First-principles data

crystal & symmetry & case & functional & remark & result \\
\hline
HfFeP & Pnma & As substituting for P, 1 in 8 & TM & - & density of states within about 0.4 eV of the Fermi energy 0.660 states/eV per atom \\
AlB2-type TaB$_2$ & - & cerium dopant on a tantalum site ($\mathrm{Ce_{Ta}}$), 25% Ce doping & r²SCAN+SOC & - & density of states within about 0.4 eV of the Fermi energy 0.382 states/eV per atom \\
Sn$_3$Ge$_6$Si & Cm & aluminum dopant on a tin site ($\mathrm{Al_{Sn}}$) (site 1 of 3), 1 of 9 replaced & PBEsol & - & density of states within about 0.4 eV of the Fermi energy 0.153 states/eV per atom \\
Mo3Ge4Si2 & C2/m & neutral Mo vacancy (next to 5 Ge and 5 Si), 27-atom cell & PBEsol & - & density of states within about 0.4 eV of the Fermi energy 0.205 states/eV per atom \\
SnGe11 & Pm & P substituting for Ge (site 1 of 11), 1 in 44 & WC & doubtful & density of states within about 0.4 eV of the Fermi energy 0.095 states/eV per atom \\
RhCuSe4 & P2/m & - & r²SCAN+rVV10 & - & density of states within about 0.4 eV of the Fermi energy 0.229 states/eV per atom \\
Hf2Pd9Sn & P4/mmm & Ag substituting for Pd (site 1 of 4), 1 in 18 & HISS & - & density of states within about 0.4 eV of the Fermi energy 0.213 states/eV per atom \\
Zr3NbC4 & Cmmm & neutral Zr vacancy (site 1 of 2), 32-atom cell & HISS & - & density of states within about 0.4 eV of the Fermi energy 0.133 states/eV per atom \\
PdRhLaSi$_2$ & I$\bar{4}$m2 & neutral silicon self-interstitial ($\mathrm{Si_{i}}$), supercell size: 25 atoms & r²SCAN+SOC & - & density of states within about 0.4 eV of the Fermi energy 0.506 states/eV per atom \\
Cu$_8$AgNiPt$_2$ & P2/m & neutral copper antisite on the platinum site ($\mathrm{Cu_{Pt}}$), supercell size: 24 atoms & r²SCAN+SOC & - & density of states within about 0.4 eV of the Fermi energy 0.474 states/eV per atom \\
In$_2$Pd$_3$La & P6$_3$/mmc & neutral lanthanum self-interstitial ($\mathrm{La_{i}}$), supercell size: 36 atoms & r²SCAN+SOC & - & density of states within about 0.4 eV of the Fermi energy 0.482 states/eV per atom \\
IrScBaO$_6$ & P312 & - & PBEsol & - & density of states within about 0.4 eV of the Fermi energy 0.525 states/eV per atom; spin polarization ratio near the Fermi energy 42.58 %; highest spin magnetic moment among all atomic sites 0.818 μ_B \\